DFT results

Crystal; Symmetry; System; Theory; 50% thermal conductivity accumulation frequency [cm-1]; 90% thermal conductivity accumulation frequency [cm-1]
Pm2O3; P-3m1; at 600 K; DFT (r2SCAN); 70; 351
CdThMo3O12; P63/m; at 300 K; DFT (r2SCAN); 39; 215
LaSnSbO6; P312; at 600 K; DFT (r2SCAN); 70; 254
Mg3Ti2O7; Cmc21; at 300 K; DFT (r2SCAN); 75; 295
BiFeIn2O6; R3; at 600 K; r2SCAN+U; 44; 158
ordered W0.5Mo0.5; Fd-3m; at 300 K; DFT (r2SCAN); 107; 162
ScGaO3; C2/c; at 300 K; DFT (r2SCAN); 72; 188
CuIn5Te8; P-42m; at 600 K; r2SCAN+rVV10; 25; 52